DFT results

the gas-phase electron-impact dissociative ionization BCl(NH3) + e⁻ → Cl⁺ + B(NH3) + 2e⁻ was studied in B2GP-PLYP-D3(BJ)//ωB97X-D3(BJ) (remark: not checked against measurements), where its thermochemical threshold energy at 0 K equals 17.73 eV.